compound	space group	case	method	result
Te2I	P4/nmm	-	r²SCAN+rVV10	exfoliation energy 17.0 meV/Å²
SiTe	R3m	-	r²SCAN+D4	exfoliation energy 22.8 meV/Å²; exfoliation energy without the dispersion term 11.1 meV/Å²
manganous chloride (MnCl2)	P-3m1	-	r²SCAN+rVV10	exfoliation energy 12.5 meV/Å²
Sc2SiI2	R-3m	-	r²SCAN+rVV10	exfoliation energy 15.0 meV/Å²
MgIBr	P-3m1	-	r²SCAN+rVV10	exfoliation energy 11.4 meV/Å²
iron(III) oxychloride (FeOCl)	Pmmn	-	r²SCAN+rVV10	exfoliation energy 15.0 meV/Å²
Si(BO3)Cl	Cc	orbitals: B Cl O Si	r²SCAN+rVV10	exfoliation energy 13.5 meV/Å²; share of B s at the top of a free layer's filled states 0.0 %; share of B p at the top of a free layer's filled states 0.0 %; share of Cl s at the top of a free layer's filled states 0.0 %; share of Cl p at the top of a free layer's filled states 61 %; share of O s at the top of a free layer's filled states 0.0 %